Q: What does r2SCAN+rVV10 give for the etch step (*Si)3SiF + HF(g) → (*Si)2SiF2 + *SiH (HF breaking the Si-Si back bond) on H-terminated Si(111) with one H per top-layer Si atom (1.15 nm² supercell) (remark: not checked against measurements)?
A: The adsorption energy of the unreacted molecule (negative = exothermic) is -0.29 eV and the reaction energy from the separated reactants to the product is -0.65 eV.

Task: estimate the RPBE//r2SCAN+rVV10 result for the etch step (*O)2ZrF2 + HF(g) → (*O)ZrF3···*OH (HF adding across the Zr-O back bond; once the site has reacted with 1 HF; Zr in place of the reacting Si atom; the site also has a dative bond to *OH) on α-cristobalite SiO2(101) with 4.9 single silanols per nm² (1.63 nm² cell) (remark: not checked against measurements).
Answer: adsorption energy of the unreacted molecule (negative = exothermic) -0.14 eV, reaction energy from the separated reactants to the product -0.33 eV and E_rxn at the lowest-energy site found, separated reactants → product -0.47 eV